With r²SCAN shifted to the HSE06 gap, we obtain for KTl₃F₆ [#87] a refractive index at 589 nm (E ⊥ c) of 1.74 and a nc(589 nm) of 1.75. With r²SCAN+rVV10 shifted to the HSE06 gap, we obtain for C₁₃H₁₆ClN₃O₂S [#2] a n (λ = 589 nm, E at 41° to b) of 1.72, a refractive index at 589 nm for light polarized at 46° to a of 1.79 and a principal refractive index at 589 nm (axis inclined 16° to c) of 1.96. Calculations on Li4Tb3TmSe8 [R-3m] with r²SCAN shifted to the HSE06 gap yield a refractive index at 589 nm (E ⊥ c) of 2.70 and a nc(589 nm) of 2.55. With r²SCAN+U shifted to the HSE06 gap, we obtain for LiNi₂TeO₆ [#146] a refractive index at 589 nm (E ⊥ c) of 2.49 and a nc(589 nm) of 2.34. With r²SCAN shifted to the HSE06 gap, we obtain for PbBiPuO₆ [#163] a refractive index at 589 nm (E ⊥ c) of 2.91 and a nc(589 nm) of 2.56. With r²SCAN+U shifted to the HSE06 gap, we obtain for chromium tetrafluoride [#109] a refractive index at 589 nm (E ⊥ c) of 1.74 and a nc(589 nm) of 1.71. Calculations on MgAlH₅ [#20] with r²SCAN shifted to the HSE06 gap yield a refractive index at 589 nm for light polarized along a of 1.98, a b-axis refractive index at 589 nm of 2.04 and a nc(589 nm) of 1.99. Calculations on CsVI3 [P63/mmc] with r²SCAN+U+rVV10 shifted to the HSE06 gap yield a refractive index at 589 nm (E ⊥ c) of 2.02 and a nc(589 nm) of 2.05.